Q: What does PBEsol give for GaGe2Sb in I-42d, No. 122 (remark: without LO-TO splitting)?
A: The maximum zone-center phonon frequency (no LO-TO splitting) is 269 cm^-1.

Q: What does HSE06 give for Ta2Cr3Mn in R-3m (on the lattice of Ta2V3Mn) (remark: without LO-TO splitting)?
A: The maximum zone-center phonon frequency (no LO-TO splitting) is 340 cm^-1.

Task: estimate the PBEsol result for AgCNSe in Pnnm, No. 58 (remark: without LO-TO splitting).
Answer: maximum zone-center phonon frequency (no LO-TO splitting) 2167 cm^-1

Q: What does PBEsol give for SnS in Fm-3m (on the lattice of ZnS) (remark: without LO-TO splitting)?
A: The maximum zone-center phonon frequency (no LO-TO splitting) is 286 cm^-1.